* ZnF2 in Pbcn: r2SCAN calculated energy band gap 4.4 eV [observed: ZnF2 (P42/mnm): band gap = 7.0 eV]
* monoclinic Na3SbO4 in P2/c, monoclinic: HSE06 calculated energy band gap 4.2 eV
* tetragonal Cr3PdN in P-4m2, tetragonal: r2SCAN calculated energy band gap 0.0 eV
* tetragonal Ti2NbPb in P4/mmm, tetragonal: r2SCAN calculated energy band gap 0.0 eV